Calculated properties

formula	space group	case	method	remark	result
RuTi5	Cmmm, #65	+1% uniaxial strain along [100]	CHGNet 0.3.0 (machine-learned potential)	doubtful: it relaxed to a cell whose proportions differ from the given one's by over 8%	ΔE vs. the undeformed cell 0.304 meV/atom; σ_uniaxial (tensile > 0) 0.598 GPa
Zr4TiVN6	P3m1	-	DFT-PBEsol	-	lowest ω_opt(Γ) (< 0 if imaginary) 100.7 1/cm